First-principles data

We ran PET-OMat-S (machine-learned potential) on CuSn4 [P3_121] (remark: without LO-TO splitting) and found that its ω_max(Γ) is 139 cm-1.
When Eu2InBi5 [I4/mmm] is calculated with r2SCAN (remark: not the ground state; without LO-TO splitting), the ω_max(Γ) is 100 cm-1.
We ran PET-OMat-S (machine-learned potential) on Pt2Pb3 [P-3m1] (remark: without LO-TO splitting) and found that its ω_max(Γ) is 111 cm-1.
When C3H12GaN [R3m] (at 4 GPa) is calculated with HSE06+D3 (remark: without LO-TO splitting), the ω_max(Γ) is 3169 cm-1.
When Ru5NiCu4 [P3m1] is calculated with SevenNet-0 (machine-learned potential) (remark: without LO-TO splitting), the ω_max(Γ) is 273 cm-1.
We ran MACE-MPA-0 (machine-learned potential) on Cr5Ir [P4/mmm] (remark: without LO-TO splitting) and found that its ω_max(Γ) is 292 cm-1.
We ran PBEsol on USn [I4_1/amd] (remark: without LO-TO splitting) and found that its ω_max(Γ) is 158 cm-1.
When SrPdAs [P-6m2] is calculated with AM05 (remark: without LO-TO splitting), the ω_max(Γ) is 221 cm-1.
We ran PET-MAD-S 1.6 (machine-learned potential) on ZrSi4C5 [P3m1] (remark: without LO-TO splitting) and found that its ω_max(Γ) is 895 cm-1.
When Co2PdGeSi2 [P4/mmm] is calculated with MACE-MPA-0 (machine-learned potential) (remark: doubtful: it relaxed to a cell whose proportions differ from the given one's by over 8%; without LO-TO splitting), the ω_max(Γ) is 302 cm-1.
We ran PET-OMat-S (machine-learned potential) on NbWMo6 [P4/mmm] (remark: without LO-TO splitting) and found that its ω_max(Γ) is 258 cm-1.
We ran MACE-MPA-0 (machine-learned potential) on NaCa2BiO5 [Immm] (remark: without LO-TO splitting) and found that its ω_max(Γ) is 679 cm-1.
We ran SevenNet-l3i5+D3(BJ) (machine-learned potential) on ordered Mg0.75Zn0.25Sn0.5Si0.5O3 [P1] (remark: without LO-TO splitting) and found that its ω_max(Γ) is 941 cm-1.
When CoAu7 [Fm-3m] is calculated with r2SCAN (remark: not the ground state; without LO-TO splitting), the ω_max(Γ) is 157 cm-1.
We ran PBEsol on AgCd2GaS4 [Pm] (remark: without LO-TO splitting) and found that its ω_max(Γ) is 361 cm-1.
We ran PBEsol on Ba4Hf3TiO11 [P4mm] (remark: without LO-TO splitting) and found that its ω_max(Γ) is 823 cm-1.